First-principles data

| Compound | Case | Method | Remark | Quadrupole coupling C_Q of ¹⁷O [MHz] | Field-gradient asymmetry η |
|---|---|---|---|---|---|
| InGaZnO4 in a low-density amorphous state at 5.53 g/cm³ | O atom (neighbours Ga at 1.87 Å (which has 4 O), In at 2.15 Å (5 O), In at 2.19 Å (5 O); 2.86 Å from the defect) at an O vacancy (charge 0; the missing O was bonded to 3 In; nearest metals In at 1.8 Å, In at 2.3 Å, In at 2.3 Å, Ga at 3.6 Å and Zn at 3.6 Å) | HSE06 on r2SCAN geometries | such values missed their lab check; a learned potential made the glass; the sign means little, as η is near 1 | -4.17 | 0.90 |